Simulation summary

| compound | symmetry | system | method | remark | result |
|---|---|---|---|---|---|
| MnCd12As23 (manganese cadmium arsenide) | P1 | - | r2SCAN+rVV10 | - | incompressibility 41 GPa |
| Cu2InAlSe4 (copper indium aluminum selenide) | I-4 | (101) surface plane | r²SCAN | - | surface formation energy 0.4 J m-2 |
| BaAuIn2 intermetallic | Cmcm | - | r²SCAN | - | E_f -0.6 eV per atom |
| ScTa2C3 (scandium tantalum carbide) | Immm | (010) surface plane | r²SCAN | on (010), O next to Sc, H to C and Sc | r2SCAN H2O* dissociation barrier 0.31 eV; r2SCAN transition-state energy for H2O dissociation -0.374 eV |
| Fe5Ge (iron germanide) | P-3m1 | - | r²SCAN | - | total magnetic moment per atom 2.1 Bohr magnetons per atom |
| InGaN2 | I-42d | - | derived from a search for surface states (r2SCAN) | may differ on a face or cut of like energy | fraction of the bulk semilocal band gap retained at the surface 87 % |
| Mg2Si5N8 | P21 | (010) surface | r²SCAN | perhaps lowered by a distortion | surface formation energy 2.1 J m-2 |
| SrPo | Fm-3m | - | HSE | - | calculated Eg (direct) 2.40 eV |